Simulation summary

Task: estimate the GGA-PBE result for Pd2MnNiO4 (space group C2/m).
Answer: ⟨d⟩ from the Mn site to its 6 NNs 1.941 Å

Task: estimate the GGA-PBEsol result for monoclinic NaMnO2.
Answer: ⟨d⟩ from the Mn site to its 6 NNs 2.085 Å

Task: estimate the r²SCAN result for Na2MnO3 (space group #12) (remark: not the ground state).
Answer: ⟨d⟩ from the Mn site to its 6 NNs 1.943 Å

Q: What does GGA-PBEsol give for MnTi2S2Se2 (space group #12)?
A: The ⟨d⟩ from the Mn site to its 6 NNs is 2.452 Å.